Pd on the Ru site (Pd<sub>Ru</sub>) in tetragonal La<sub>2</sub>RuNi<sub>3</sub>Si<sub>4</sub> in P-4m2 (1 of 4 replaced) was studied in HSEsol, where its density of states within about 0.4 eV of the Fermi level equals 0.378 states/eV per atom. Within r2SCAN, Mn on the Al site (Mn<sub>Al</sub>) in CsCl-type ruthenium aluminide (1 of 16 replaced) is found to have a lattice constant a of 2.982 Å, a mean distance from the doped site to its 8 nearest neighbours of 2.566 Å and a change in volume per atom of -0.064 %. Within PET-MAD-S 1.6+D3(BJ) (machine-learned potential), a neutral Se-site vacancy (V<sub>Se</sub>) (site 2 of 3) in monoclinic Sn<sub>2</sub>Pt<sub>2</sub>S<sub>5</sub>Se<sub>3</sub> in Pm (24-atom supercell, referenced to the pure elements) is found to have a formation energy of 2.2 eV. Within HSE06, orthorhombic Sn2Cd6TeSSe6 in Amm2, orthorhombic (remark: doubtful: it includes the strain energy of another functional's geometry) is found to have an energy of mixing from SnCd3SSe3 and SnCd3TeSe3 in the I4mm structure of 0.428 meV/atom. A neutral Al-site vacancy (V<sub>Al</sub>) (next to 4 Al and 4 Ti) in cubic TiRuAl<sub>2</sub> in F-43m (32-atom simulation cell) was studied in HSE06, where its calculated widest gap near the Fermi level equals 0.768 eV and its calculated gap between filled and empty levels equals 0.000 eV. Within HSE06, P on the Se site (P<sub>Se</sub>) (next to 6 Pb) in orthorhombic Pb<sub>3</sub>SnS<sub>2</sub>Se<sub>2</sub> in Pmm2 (1 of 8 replaced) is found to have a calculated widest gap near the Fermi level of 0.243 eV and a calculated gap between filled and empty levels of 0.000 eV. Cd on the Mg site (Cd<sub>Mg</sub>) in orthorhombic Mg<sub>2</sub>LaPd in Cmcm (1 of 12 replaced) was studied in r2SCAN, where its substitution energy equals -0.3 eV. Within DD-PBE0, a neutral O-site vacancy (V<sub>O</sub>) (site 2 of 7) in monoclinic sodium hexatitanate in C2/m (42-atom simulation cell) (remark: doubtful: the run may have ended in a false, metastable or unconverged electronic or spin state) is found to have a calculated gap between filled and empty levels of 0.000 eV. Within r2SCAN+SOC, K on the La site (K<sub>La</sub>) in orthorhombic lanthanum cuprate (1 of 8 replaced) (remark: doubtful: the average over energy may be far from the value at the Fermi level itself, and can even change the other way) is found to have a density of states within about 0.4 eV of the Fermi level of 0.211 states/eV per atom. Within r2SCAN+D3(BJ)-ATM, the (110) surface plane of cubic Sr<sub>2</sub>MgSn in Fm-3m (film 8.5 angstroms in thickness) is found to have a surface energy of 0.7 J/m². Within PBEsol, P on the Si site (P<sub>Si</sub>) (site 5 of 5) in triclinic ordered Ge<sub>2.5</sub>Si<sub>2.5</sub>C in P1 (1 of 10 replaced) is found to have a density of states within about 0.4 eV of the Fermi level of 0.234 states/eV per atom. A neutral Fe-site vacancy (V<sub>Fe</sub>) (site 2 of 4) in cubic Fe<sub>15</sub>Si in Pm-3m (Fe-rich case, periodic cell with 32 atoms) was studied in r2SCAN, where its formation energy equals 1.8 eV.